{"formula": "tetragonal MgSr₂TeO₆", "sg": "P4/mmm", "case": "P = 2 GPa", "xc": "r2SCAN meta-GGA", "volumetric strain [%]": -1.692}
{"formula": "Ag5FBr4", "sg": "I4/mmm", "case": "at 3 GPa", "xc": "DFT (PBEsol)", "volumetric strain [%]": -5.173}
{"formula": "BaMnPAs", "sg": "I4/mmm", "case": "at 2 GPa", "xc": "DFT (PBEsol)", "volumetric strain [%]": -3.294}
{"formula": "tetragonal bismuth (Bi)", "sg": "P4/nmm", "case": "P = 1 GPa", "xc": "DFT (PBEsol)", "volumetric strain [%]": -1.940}
{"formula": "tetragonal Pb₂ZrSnO₆", "sg": "I4/m", "case": "P = 4 GPa", "xc": "DFT (PBEsol)", "volumetric strain [%]": -2.302}
{"formula": "tetragonal KLaCr₂O₆", "sg": "P4/mmm", "case": "P = 4 GPa", "xc": "DFT (PBE)", "volumetric strain [%]": -2.155}
{"formula": "trigonal LiHgB₂C₂", "sg": "P-3m1", "case": "P = 8 GPa", "xc": "PBE+D3(BJ)", "volumetric strain [%]": -7.605}
{"formula": "CuPt-ordered GaAs₀.₅Sb₀.₅", "sg": "R3m", "case": "P = 4.5 GPa", "xc": "DFT (PBE)", "volumetric strain [%]": -6.982}
{"formula": "rhombohedral ordered Zr₀.₈Hf₀.₂O₂", "sg": "R-3m", "case": "P = 4 GPa", "xc": "DFT (PBEsol)", "volumetric strain [%]": -1.494}
{"formula": "tetragonal NiCu₂Zn", "sg": "P4/mmm", "case": "P = 12 GPa", "xc": "DFT (PBE)", "volumetric strain [%]": -6.809}
{"formula": "tetragonal BaSrTi₂Se₆", "sg": "P4/mmm", "case": "P = 8 GPa", "xc": "DFT (PBE)", "volumetric strain [%]": -9.992}
{"formula": "AlBN2", "sg": "P3m1", "case": "at 10 GPa", "xc": "DFT (PBE)", "volumetric strain [%]": -3.735}